Simulation summary

Calculations on an ordered Cd0.5Hg0.5S0.5Te0.5(11-20) slab [P3m1] (8.7 Å thick layer) with LDA (remark: doubtful: it includes the strain energy of another functional's geometry) yield a surface energy of 0.30 J/m^2.

Calculations on the (11-20) surface of ZrMoN2 [P-6m2] (8.9 Å film) with PET-OMat-S (machine-learned potential) yield a surface energy of 1.11 J/m^2.

Calculations on the (11-20) surface of CaAgAs [P63/mmc] (6.6 Å film) with r²SCAN yield a surface energy of 0.95 J/m^2.

Calculations on a C2HfSi(11-20) slab [P3m1] (8.2 Å thick layer) with PBEsol yield a surface energy of 1.61 J/m^2.

With PET-OMat-S (machine-learned potential), we obtain for an ordered AlP0.2As0.8(100) slab [Imm2] (6.0 Å thick layer) a surface energy of 0.77 J/m^2.

Calculations on an ordered CuIn0.5Al1.5(110) slab [Fmm2] (8.7 Å thick layer) with PET-OMat-S (machine-learned potential) yield a surface energy of 0.83 J/m^2.

With PBEsol, we obtain for a C3NbSi2(11-20) slab [P3m1] (6.3 Å thick layer) a surface energy of 2.16 J/m^2.

Calculations on the (001) surface of C49 TiSi2 [Cmcm] (9.0 Å film) with PBE yield a surface energy of 1.58 J/m^2.

Calculations on an orthorhombic GePt(001) slab (15.2 Å thick layer) with PBEsol yield a surface energy of 1.39 J/m^2.

Calculations on an AlAs3GaIn(11-20) slab [P3m1] (4.1 Å thick layer) with SevenNet-0 (machine-learned potential) yield a surface energy of 0.38 J/m^2.

With PET-OMat-S (machine-learned potential), we obtain for the (100) surface of NbTi [Cmmm] (9.7 Å film) a surface energy of 1.76 J/m^2.

Calculations on a cubic NZr(001) slab (6.9 Å thick layer) with PBEsol (remark: doubtful: it includes the strain energy of another functional's geometry) yield a surface energy of 1.61 J/m^2.